DFT results

1. Sc2GeSe4 (#1), P1 order with 50% unlike pairs: HSE energy relative to the ordered C2/m structure 1.118 meV atom⁻¹